Calculated properties

Compound & Space group & Case & Functional & Remark & Result \\
\hline
Ca8Mg5Zn & Cmmm, #65 & at a pressure of 1 GPa & DFT-LDA & - & electronic density of states near the Fermi level (within about 0.4 eV) 0.792 states/eV per atom \\
H2CoO2 & - & sheet, spins up-up-down & mBEEF & - & work function 2.28 eV \\
Cs2La2SSe3 & P3m1, #156 & - & B3LYP & - & atomic volume 37.0 A^3/atom \\
NbP2Ta & P3m1, #156 & - & AM05 & doubtful: it includes the strain energy of another functional's geometry & E_f -0.10 eV/atom \\
Ag3C6CdKN6 & P312, #149 & (0001) in-plane biaxial strain of +0.5% & r2SCAN meta-GGA & - & calculated direct gap Eg,dir 2.704 eV \\
Fe2S3 & P-31c & - & PBEsol+SOC & - & electronic density of states near the Fermi level (within about 0.4 eV) 0.933 states/eV per atom; highest spin magnetic moment among all atomic sites 0.834 μB; maximum absolute local orbital moment 0.074 μB; structural energy difference relative to the C2/m form -136.3 meV per atom \\
neptunium disilicide & C2/c, #15 & - & DFT (PBEsol) & - & atomic volume 17.6 A^3/atom \\
Pt2S3Se3Ti & P3m1, #156 & (0001) in-plane biaxial strain of +1.6% & rev-vdW-DF2 & - & electronic density of states near the Fermi level (within about 0.2 eV) 0.241 states/eV per atom; E_strained − E_unstrained 4.689 meV per atom; half-trace of the in-plane stress tensor (compression negative) 2.326 GPa \\
Ca3Hg & Cmcm, #63 & - & DFT (PBEsol) & - & atomic volume 33.8 A^3/atom \\
Nb2MoRu & P4/mmm & - & DFT-LDA & doubtful: it includes the strain energy of another functional's geometry & E_f -0.19 eV/atom \\
Ga2Ir3Ta & P4/mmm, #123 & at a pressure of 5 GPa & PET-MAD-S 1.6 (machine-learned potential) & - & incompressibility 244 GPa \\
ZrRuMnAl & F-43m & - & OFR2 & - & calculated band gap Eg 0.00 eV \\
CaI3In & Cmcm, #63 & - & rev-vdW-DF2 & - & calculated direct gap Eg,dir 2.934 eV \\
Hf2Ni4Si4Zr & Immm, #71 & uniaxial strain ∥ [001]: +2% & HSE06 hybrid DFT & - & calculated band gap Eg 0.00 eV \\
gamma-MgH2 & Pbcn & -0.8% uniaxial strain along [010] & vdW-DF-cx & - & directional harmonic mean hole mass ⟨1/mh*⟩⁻¹ 1.143 m_e \\
MgNiGaO4 & Imma & +1% biaxial strain in the (100) plane & r2SCAN meta-GGA & - & atomic volume 10.0 A^3/atom \\